{"compound": "magnesium oxide", "system": "vanadium on the Mg site, charge +2, spin 1/2, about D4h symmetry, nucleus: Mg with 6 O at 2.06 to 2.13 Å, 3.01 Å from the atom with the most spin, mean of 4 alike", "method": "PBEsol on HSE06 geometries", "remark": "the isotropic part lacks core polarization", "isotropic ²⁵Mg hyperfine coupling a [MHz]": -2.22, "axial ²⁵Mg hyperfine coupling b (A∥ = a + 2b) [MHz]": -0.24}